MgPd3Zn3 (R-3m) was studied in r²SCAN, where its V_zz(Mg) equals 2.46 ×10²¹ V/m², its EFG asymmetry parameter η at the Mg site equals 0.00, its abs(C_Q) for Mg equals 11.9 MHz, its position of the highest-frequency peak in the magnesium NQR spectrum equals 3.56 MHz, its V_zz(Pd) equals 9.17 ×10²¹ V/m² and its EFG asymmetry parameter η at the Pd site equals 0.13.

Ba2Au2Ge (C2/m) was studied in r²SCAN, where its V_zz(Ge) equals -8.52 ×10²¹ V/m², its EFG asymmetry parameter η at the Ge site equals 0.30, its abs(C_Q) for Ge equals 40.4 MHz and its position of the highest-frequency peak in the germanium NQR spectrum equals 6.69 MHz.